Calculated properties

- orthorhombic CuBa2O3 (Immm), substitutional Nb impurity at the Cu site, 1 in 5: rev-vdW-DF2 density of states within about 0.4 eV of the Fermi energy 0.165 states/eV per atom
- cubic NiV3 (Pm-3n), substitutional Pb impurity at the Ni site, 1 in 8: LDA density of states within about 0.4 eV of the Fermi energy 1.358 states/eV per atom
- monoclinic Cu3Ag4(110) (C2/m), 10.9 Å film: EAM (force field) surface energy σ 1.17 J m-2
- trigonal AlCaSiH(11-20) (P3m1), 4.1 Å film: PBEsol calculated minimum vertical band gap 0.973 eV
- orthorhombic FeCa3N3(001) (Cmcm), 5.0 Å film: PBEsol+SOC density of states within about 0.2 eV of the Fermi energy 0.350 states/eV per atom, highest spin magnetic moment among all atomic sites 1.854 μ_B, max. abs. orbital moment on a single atom 0.029 μ_B
- trigonal GaAl2Ag3S6 (P31m): CAM-B3LYP volume 18.9 Å³ per atom
- VS2 (Cmcm): rVV10 density of states within about 0.4 eV of the Fermi energy 0.480 states/eV per atom, spin polarization near the Fermi level -36.50 %, highest spin magnetic moment among all atomic sites 0.759 μ_B
- rhombohedral InCu2Ag2(10-11) (R-3m), 10.0 Å film: LDA work function Φ 4.16 eV
- orthorhombic Pt6MnMg5(001) (Immm), 6.2 Å film: PBEsol work function Φ 4.23 eV
- tetragonal CoLaAs2 (P4/nmm): r2SCAN (remark: doubtful) lowest q = 0 optical phonon frequency ν_opt (minus sign if imaginary) 24.74 cm-1
- CaYS2 (R-3m), Ta substituting for Ca, 1 in 7: PBEsol density of states within about 0.4 eV of the Fermi energy 0.312 states/eV per atom
- tetragonal WAs(110) (I41md), 7.1 Å film: r2SCAN density of states within about 0.2 eV of the Fermi energy 0.502 states/eV per atom
- Ti5Ga3 (I4/mcm), (101) surface, 4.4 Å film: r2SCAN avg. NN distance rNN 2.635 Å, height difference between the highest and lowest nuclei in the film 3.062 Å, closest atom–atom distance 2.494 Å
- ScV2 (I4/mmm): OFR2 (remark: doubtful: it includes the strain energy of another functional's geometry) formation energy from the elements 0.12 eV per atom
- orthorhombic Co2Y2Mg3 (Cmmm), neutral Y-on-Co antisite, 35-atom cell, from the pure elements: PET-OMat-S (machine-learned potential) defect formation energy 1.99 eV
- monoclinic Ga2AlIn3P6 (Cm): PET-MAD-S 1.6 (machine-learned potential) volume 22.9 Å³ per atom